Sr-Au compound SrAu₅ in F-43m, no. 216 by r²SCAN (remark: doubtful) -> density of states within about 0.2 eV of the Fermi level 0.338 states/eV per atom
strontium copper nitride SrCuN in P4₂/mmc, no. 131, keeping the CaCuN lattice by HSE -> theoretical smallest direct gap 0.405 eV